Computed values

RuCuAl4 in R-3m, (11-20) surface, 6.1 Å film; PET-OMat-S (machine-learned potential); surface energy per unit area: 1.30 J/m²
ordered Ga0.5Al0.5P(11-20) surface in R3m, slab thickness = 7.8 Å; PBE; surface energy per unit area: 0.82 J/m²
indium monoselenide (InSe) in Pnnm, (010) face, slab thickness = 11.1 Å; PBEsol; surface energy per unit area: 0.58 J/m²
elpasolite (dipotassium sodium hexafluoroaluminate), (110) face, slab thickness = 11.5 Å; r²SCAN; surface energy per unit area: 0.59 J/m²
Al2GaP2As(11-20) surface in P3m1, slab thickness = 7.9 Å; PBE; surface energy per unit area: 0.75 J/m²
ThRh2Si2(100) surface in I4/mmm, slab thickness = 8.1 Å; r²SCAN; surface energy per unit area: 1.84 J/m²
magnesium silicon nitride (MgSiN2) in R-3m, (10-10) face, slab thickness = 4.9 Å; PET-OMat-S (machine-learned potential); surface energy per unit area: 1.84 J/m²
matlockite PbFCl in P4/nmm, (100) surface, 6.0 Å film; LDA; surface energy per unit area: 0.52 J/m²